Q: What does HSE06 give for an N dangling-bond site backed by two Si with F added, close to the Si3N4/polar-Al0.25Ga0.75N interfaces (1.8 Å into the amorphous Si3N4 from interface 2, the N face, (000-1), of Al0.25Ga0.75N against Si3N4) (remark: one site in one model; the site was built around H, so may be tight; a lower structure may be missing; the passivant doesn't stay bonded at the defect; the defect moves or rebonds away from this site; not checked against measurements)?
A: The F dissociation energy to an interstitial site 4.7 Å into a-Si3N4, midgap E_F of Al0.25Ga0.75N (positive if bound) is -0.39 eV and the binding energy of F relative to an interstitial F 4.7 Å into the amorphous Si3N4, E_F at the conduction-band minimum of Al0.25Ga0.75N (positive = bound) is -0.39 eV.